First-principles data

Compound  Symmetry  Functional  Remark  ΔHf [eV atom⁻¹]
tetragonal Ti4IrAu  P4/mmm  MS0  -  -0.62
monoclinic W2MoS3Se3  Cm  SCAN+rVV10  doubtful: it includes the strain energy of another functional's geometry  -0.75
KNaMg2P2  P4mm  LDA  -  -0.67
TiNbWAl  P4mm  LDA  -  -0.23
tetragonal OsPt4  I4/m  SevenNet-l3i5 (machine-learned potential)  -  0.00
cubic LiYAuAl  F-43m  vdW-DF  -  -0.63
tetragonal ScCuAg  I4mm  PET-OMat-S (machine-learned potential)  -  -0.26
Ba2SrCaO8  Immm  WC  -  -2.13